Simulation summary

## triclinic Cu(SCN)2 (P-1, no. 2)
rev-vdW-DF2 results
magnetization M: 0.00 μB per atom

## monoclinic Ti3NbP5 (P21/m, no. 11)
r²SCAN+rVV10 results
magnetization M: 0.00 μB per atom

## tetragonal Fe3Co4Si (P4/mbm, no. 127)
r²SCAN results
magnetization M: 1.95 μB per atom

## triclinic Co3(AsO4)2 (P-1, no. 2)
r²SCAN+U results
magnetization M: 0.00 μB per atom